Formula & System & Functional & Remark & Log10 of the rate constant of the reaction from the adsorbed state in s⁻¹ (250 °C) \\
\hline
clean ruthenium (0001) surface & reaction [C6H15O3Si]* + Hf(MeCp)2Me(OMe) → Me* + [C6H15O3Si]Hf(MeCp)2(OMe)* (Hf(MeCp)2Me(OMe) = methoxo(methyl)bis(methylcyclopentadienyl)hafnium) at a full inhibitor layer of trimethoxy(propyl)silane (bound by Si(nPr)(OMe)3 → SiC6H15O3* + ½ H2; 1.9 per nm²), in-plane cell area 1.57 nm², pressure of the gas 10 Pa & transition-state theory on optB88-vdW//r²SCAN+rVV10 & not checked against measurements; with estimated vibrations & -8.8 \\